DFT results

a single Pt adatom on Cu(100) under 1.5% of biaxial compression
functional: DFT (PBEsol)
remark: the same calculation in r2SCAN+rVV10 missed its lab check on metal adatoms
adatom adsorption energy E_ads (gas-phase atom as zero, negative if bound): -5.560 eV